Calculated properties

compound & symmetry & system & method & remark & result \\
\hline
reaction HfH(NH2)CpCl* → HfH(NH2)(Cp)* + Cl* on Hf/N-terminated HfN(100) & - & - & harmonic transition-state theory on rev-vdW-DF2 & this method missed its lab check on barriers & base-10 logarithm of the forward reaction rate constant in s⁻¹ at 200 °C 9.0; base-10 logarithm of the forward reaction rate constant in s⁻¹ at 300 °C 9.7; base-10 logarithm of the forward reaction rate constant in s⁻¹ at 400 °C 10.1; log10 of the site-normalized backward rate constant in s⁻¹ at unit coverages, 300 °C 11.0 \\
intermediate in the gas-phase ligand metathesis Zr(CH3)2F2 + Al(CH3)3 → Zr(CH3)3F + Al(CH3)2F & - & in the singlet state, with the new bonds and those yet to be cleaved & ωB97X-D3(BJ) & - & aluminum–fluorine distance for the bond that the reaction forms 1.81 Å; MBO of the Al–F bond that forms in the reaction 0.61 \\
amorphous organosilica (SiCOH) with a quarter of its siloxane linkages replaced by Si-CH2-Si (represented by Si32C16O48H32) & - & reaction Si-C + H2S → Si-SH + H-C of one molecule with one Si-C bond, one site picked for a low-lying TS, d(Si–C) = 1.87 Å, attacked Si bound to 2 O + 2 C, leaving C to 2 H + 2 Si, ∠Si–C–X = 109°, 110°, 111° & PBE0-D3(BJ) on r2SCAN+rVV10 geometries & not checked against measurements; the glass is a bond-switching model & reactant complex energy with respect to the isolated molecule and the empty glass -0.62 eV \\
α-cristobalite SiO2(101) with 4.9 single silanols per nm² & - & band of the O-H stretch of weakly hydrogen-bonded OH bonded to Si (one mode per cell) at the reacting site after the step Zn-O-H* + Hf(NMe2)4 → Zn-O-Hf(NMe2)3* + HNMe2 (earlier: ZnMe2 binds at O-H and loses Me as CH4, then H2O replaces the grafted group's Me with OH, releasing CH4), 1.6 nm² cell & GGA-PBEsol & not checked against measurements; the product may have lower forms & integrated IR absorption intensity per cell, polarised along the surface normal 19 km/mol \\
zinc-blende GaP & #216 & Mn atom occupying a Ga lattice site (Mn_{Ga}) & r2SCAN with HSE06 band edges & a further charge may be stable; this method missed its lab check & upper limit of the stable charge-state range 0.00 e; lower limit of the stable charge states -1 e \\
amorphous InGaZnO4 & - & O atom (bonded to 3 In; to 3 In and 1 Zn without the defect; 2.94 Å from the defect) at an O vacancy with one H 2.7 Å away (charge -1; as H on metal; the missing O was bonded to 1 In and 2 Zn; the metals nearest to the vacant site are Zn at 1.2 Å, Zn at 1.8 Å, In at 2.3 Å, Ga at 2.9 Å and Ga at 2.9 Å) & LAK on r2SCAN geometries & such values missed their lab check; a learned potential made the glass; metals trap two of the electrons, and in HSE06 such forms are almost never as stable as charge +1 & ¹⁷O quadrupolar coupling constant C_Q 4.67 MHz \\
hexagonal Ru & #194 & atomic I_ads on the (0001) face, unreconstructed vicinal (01-19) surface with alternating A and B steps, mean terrace width 10.5 Å, I in an fcc site at the close-packed B step (triangular microfacet), bound to 2 step-edge and 1 terrace Ru atoms, one I per 8.1 Å of step length & r2SCAN+rVV10 on rescaled PBEsol geometries & not checked against measurements & E − E(most stable terrace site) -0.16 eV \\
Ge(111) surface with H termination & - & neutral Al atom on Ge's site, A = 1.25 nm² per surface cell & rev-vdW-DF2//r2SCAN+rVV10 & r2SCAN+rVV10 missed its lab check & surface segregation energy relative to the eighth atomic layer (negative when favoured) 0.09 eV; segregation energy from the eighth atomic layer to the second atomic layer (negative if favourable) 0.06 eV; ΔE_seg from layer 8 to layer 3 (negative values favour segregation) 0.02 eV; energy change on moving the substituent from the eighth atomic layer to the fourth (negative if favourable) 0.02 eV; segregation energy from the eighth atomic layer to the top atomic layer, with that site's H gone to the gas as ½ H2 (negative if favourable) 0.50 eV \\
Ti–O bond cleavage in Ti(OH)3-OTi(OH)3 (a cluster model of TiO2) by HF in aqueous solution & - & 2 additional explicit water molecules, 1 M etchant, pathway in which the metal first binds the incoming group & LC-ωPBE-D3(BJ)/SMD//B3LYP-D4 & this method missed its lab check; the metal has fewer neighbors than in many solids, so may react far more easily than its film; the metal may hold too few waters; ωB97M-V's barriers on metals are below measured ones; forms with a further bridge, which can be much lower, were left out & ΔG‡ at 25 °C (maximum rise in G from the reactants or any prior minimum) 46.1 kJ mol⁻¹; common logarithm of the transition-state theory (TST) rate per bond per second in 1 molar etchant at 25 °C 4.7 \\
In-Ga-Zn oxide (amorphous, 1:3:6 metal atomic ratio) & - & Ga atom (with a share of the trapped electrons; neighbours O at 1.88, 1.91 and 1.92 Å; nearest metal Zn at 2.56 Å; 1.56 Å from the defect) at an O vacancy (charge 0; the missing O was bonded to 1 Ga and 3 Zn; nearest metals Zn at 1.4 Å, Ga at 1.6 Å, Zn at 2.4 Å, Zn at 2.6 Å and Zn at 3.3 Å) & HSE06 ΔSCF on r2SCAN geometries & not checked against measurements; a learned potential made the glass; includes a lasting rearrangement of the glass & Ga 2p core-level shift (CLS) from the mean Ga binding energy in the pristine film -0.83 eV \\
sapphire (Al2O3) & - & vanadium atom occupying an Al lattice site, M_tot = 0 μ_B at q = +2, M_tot = 1 μ_B at q = +1 & HISS + one-dimensional multiphonon theory with HSE06 coupling & such values missed their lab check badly, and real capture can be far faster & hole capture cross-section σp at room temperature via direct multiphonon emission, defect charge q = +1 before capture 3.6e-19 cm² \\
amorphous In2O3 & - & O atom (bonded to 4 In; to 3 In without the defect; 2.81 Å from the defect) at two interstitial H from a split H2 (charge 0; as one H on metal and a hydroxyl; the metals nearest to either H are In at 1.7 Å, In at 2.7 Å, In at 2.8 Å, In at 2.9 Å and In at 3.2 Å) & r²SCAN & such values missed their lab check; a learned potential made the glass; includes a lasting rearrangement of the glass; the sign means little, as η is near 1 & ¹⁷O quadrupolar coupling constant C_Q 2.95 MHz; η (EFG) 0.92 \\
SiH3SiH2SiH2 adsorbed on Ni/Si-terminated NiSi(111) precovered with 6.9 Cl per nm² & - & 1.16 nm² cell & rev-vdW-DF2 & - & shortest Si-Ni distance (adsorbate Si, surface Ni) 2.25 Å; shortest Si-Si bond length at the adsorbate/surface interface 2.57 Å; shortest H-Si distance (adsorbate H, surface Si) 1.73 Å; r_max(Si–H), adsorbate-internal bonds 1.65 Å; max. Si-Si bond length (adsorbate) 2.36 Å \\
Rh(PF3)2 on the (100) surface of rhodium & - & - & r2SCAN+rVV10//rev-vdW-DF2 & the same calculation in rev-vdW-DF2 missed its lab check; a ligand is bound by another atom than usual & formation energy referenced to solid Rh and gas-phase HF, PH3 and H2 -6.47 eV \\
a single Al adatom on 4H-SiC(0001), with one H on each top Si atom & - & - & transition-state theory on PBEsol & the same calculation in r2SCAN+rVV10 missed its lab check on barriers; the prefactor is assumed, and may be tenfold off; only a scale, as the barrier is under 3 kT & adatom hop rate per path along the easy diffusion direction at 25 °C 4.6e+11 s⁻¹; adatom hop rate per path along the easy diffusion direction at 100 °C 9.7e+11 s⁻¹; adatom hop rate per path along the easy diffusion direction at 250 °C 2.5e+12 s⁻¹; adatom hop rate per path along the easy diffusion direction at 400 °C 4.4e+12 s⁻¹ \\
YCl3···H2O2 precursor complex on the gas-phase protolysis pathway to Y(OOH)Cl2 + HCl & - & S = 0 & PW6B95-D3(BJ)//ωB97X-D3(BJ) & not checked against measurements & ΔH(298 K) relative to separated reactants -105.7 kJ mol⁻¹ \\
reaction H2O2 + Ga(OH)2(NHGaF(OH)(H2O))(H2O) → GaF(OH)(OOH)(H2O) + Ga(OH)2(NH2)(H2O) in water & - & 1 M in pure H2O, no dissociation, no explicit solvent waters & PBE0-D3(BJ)/SMD//B3LYP-D4 & checked against only a few measurements & ΔrG(25 °C) 17.0 kJ mol⁻¹ \\
wurtzite AlN & P63mc & Hf on Al's site next to Si on Al's site, charge 0, atom: N with 1 Si at 1.83 Å, 2 Al at 1.85 to 1.87 Å and 1 Hf at 2.10 Å, 1.8 Å from the defect & HSE06 ΔSCF on r2SCAN geometries & such values missed their lab check & N 1s core-level shift (CLS) referenced to the ideal bulk crystal -0.23 eV \\
In-Ga-Zn oxide (amorphous, 4:1:1 metal atomic ratio) & - & O atom (of those within 4 Å) whose 1s level changes most at interstitial H (charge -1) & HSE06 on r2SCAN geometries & such values missed their lab check; a learned potential made the glass; some sites aren't minima in HSE06; some sites include a lasting rearrangement of the glass; most sites probably have a lower form & mean magnitude of the ¹⁷O quadrupolar coupling constant C_Q over 28 sites 3.90 MHz; unsigned ¹⁷O QCC (C_Q), min. over 28 sites 1.55 MHz; highest absolute value of C_Q(¹⁷O) across 28 sites 6.70 MHz; site-to-site variation in the absolute ¹⁷O quadrupole coupling constant C_Q (1σ, 28 sites) 1.61 MHz; mean absolute nuclear quadrupole coupling constant C_Q of oxygen-17 across the 3 sites bonded to 2 indium and 1 gallium neighbours 5.13 MHz; size of the quadrupole coupling C_Q of ¹⁷O, mean over the 3 sites where it's bonded to 2 In, 1 Ga and 1 Zn 2.87 MHz \\
beta-Si3N4 & - & pair made of a Ti atom occupying a Si lattice site and a Mg atom occupying a Si lattice site (Ti_{Si}–Mg_{Si}), μ_tot(q = 0) = 0 μB, μ_tot(q = -1) = 1 μB, q = -1 in a metastable atomic configuration & HSE & such values missed their lab check & Franck–Condon energy EFC in final charge state -1, from the ground-state geometry of initial charge state 0 3.10 eV \\
A-La2O3 & - & Zn atom occupying a La lattice site (Zn_{La}), charge 0, spin 1/2, about Cs symmetry, nucleus: La with 7 O at 2.32 to 2.84 Å, 5.28 Å from the atom with the most spin, mean of 2 alike & HSE & a lower, rearranged state exists; the isotropic part lacks core polarization & eigenvalue of the ¹³⁹La hyperfine interaction tensor with the smallest absolute value 1.30 MHz; ¹³⁹La A-tensor principal component (intermediate in magnitude) 1.31 MHz; largest-magnitude principal value of the ¹³⁹La hyperfine tensor 3.75 MHz \\
ordered Hf0.5Zr0.5O2 & #2 & Re atom occupying a Zr lattice site (Re_{Zr}), alloy with ordered site occupancies & G₀W₀@r2SCAN + r2SCAN relaxation energies & spin-orbit coupling matters here, and is left out; less sure for a partly filled d or f shell; a charge may not be stable; the host's gap may be too narrow; not converged with the cell's size; not checked against measurements & transition level ε(3-/2-) measured from the VBM 4.85 eV \\
aqueous Si(SiH3)3–F + H2O reaction (Si–F cleavage, cluster model of Si following a halogen etch) & - & extra explicit H2O: 4, medium: pure water, mechanism: associative & PBE0-D3(BJ)/SMD//B3LYP-D4 & this method missed its lab check; the change with temperature is unreliable & per-bond log10 TST rate (rate in s⁻¹) in water alone at T = 80 °C 0.1; per-bond log10 TST rate (rate in s⁻¹) in water alone at T = 160 °C 0.6 \\
amorphous InGaO_x (In/Ga = 3/1) & - & H on metal at an O vacancy holding two H (charge +2) & r²SCAN & such values missed their lab check, which had only other elements; a learned potential made the glass; some sites include a lasting rearrangement of the glass & magnitude of the ²H NQCC C_Q, 8-site average 0.056 MHz; min. absolute ²H QCC (C_Q, 8 sites) 0.021 MHz; max abs(C_Q) for ²H over 8 sites 0.099 MHz; 1σ width of the distribution of ²H quadrupolar coupling (C_Q) magnitudes over 8 sites 0.030 MHz \\